First-principles data

Q: What does r2SCAN+rVV10 give for the reaction S-H* + AlMe3 → S-AlMe2* + CH4 (first ligand exchange) on zinc-blende ZnS(110), with one H2S for each top Zn, a third of them split into SH and H (A = 1.22 nm² per surface cell) (remark: the reference surface relaxed to a lower form)?
A: The Bader charge on the reacting H atom in the transition state is 0.26 e, the Bader charge on the reacting Al atom in the transition state is 2.38 e and the Bader charge on the reacting C atom in the transition state is -0.66 e.

Q: What does r2SCAN+rVV10 give for the reaction O-H* + WF6 → O-WF5* + HF (first ligand exchange) on hydroxylated monoclinic HfO2(-111), with 2.3 terminal OH, 2.3 bridging OH and 2.3 H2O per nm² (1.31 nm² cell) (remark: charges from the smooth valence density)?
A: The net Bader charge of the reacting H at the TS is 0.71 e, the net Bader charge of the reacting W at the TS is 3.26 e and the net Bader charge of the reacting F at the TS is -0.76 e.

Q: What does r2SCAN+rVV10 give for the reaction NH2(g) + H* → NH3(g) (abstraction by a radical) at a surface N atom on H-passivated InN(000-1) (θ(H) = 3/4, in-plane cell area 1.30 nm²)?
A: The Bader charge on the reacting H atom in the transition state is 0.42 e.